DFT results

Within LDA (VWN), a nanosheet of WSeTe in R3m (thickness 1 layer) is found to have a theoretical band-gap energy of 1.42 eV.